Simulation summary

formula; symmetry; method; remark; result
hexagonal NaAu3Sn4 (0001) surface; P6_3mc; r²SCAN; -; surface energy 0.49 J/m2
trigonal HgPd3Te4; P-3m1; r2SCAN+rVV10; -; net magnetic moment 0.00 μB/atom
monoclinic BaZn4O5; C2; r²SCAN; -; formation energy -1.78 eV/atom
monoclinic Er(OH)Se; P2_1/m; r2SCAN+rVV10; 4f levels left out; theoretical least direct gap 3.23 eV